Within PBE, Ge2SSe3 in C2 (+0.8% uniaxial strain along [001]) is found to have a V/N of 28.8 Å3/atom.

Ag2In2SSe3 in C2 (-1.5% uniaxial strain along [100]) was studied in PET-MAD-S 1.6 (machine-learned potential), where its total energy per atom referenced to zero strain equals 0.536 meV per atom and its axial stress under uniaxial loading (tensile positive) equals -0.410 GPa.

mixed-valence perovskite CsAuI3 (-1.2% (100) biaxial strain) was studied in MACE-MPA-0+D3(BJ) (machine-learned potential), where its total energy per atom referenced to zero strain equals 0.850 meV per atom and its half-trace of the in-plane stress tensor (compression negative) equals -0.281 GPa.

GeSiO4 in C2/m was studied in PBE+D3(BJ) (remark: doubtful: it includes the strain energy of another functional's geometry), where its energy difference ΔE with respect to the Pmn21 ordered configuration equals -1.193 meV per atom.